Calculated properties

Calculations on a surface Ru atom (bonded to 9 Ru, and to N of the adsorbate; 0.1 Å above the adsorbate-free surface's top heavy atom; one of 3 alike) beside the adsorbed product of the step NMe2* → NMe* + CH3* (earlier: NMe2 is adsorbed alone) on clean (0001) surface of ruthenium (at a coverage of 0.99/nm²) with r²SCAN on r²SCAN+rVV10 geometries (remark: the product may have lower forms) yield a Bader charge of Ru (ground state) of 0.17 e, a Bader charge of Ru (with the core hole, counting its charge) of -0.14 e and a range of the initial-state Ru 3d5/2 shifts over the like atoms (highest less lowest) of 0.08 eV.